Simulation summary

- Ba$_4$TiP$_4$ (No. 218): r2SCAN and r2SCAN+rVV10 optical permittivity ε$_{opt}$ 7.78, ionic dielectric constant 10.3, RI 2.79, double refraction 0.000, normal-incidence reflectance below the band gap 0.223, optical polarizability 47.2 Å³ per formula unit